First-principles data

Q: What does DFT-PBEsol give for NbAu in Cmme?
A: The calculated band gap Eg is 0.0 eV.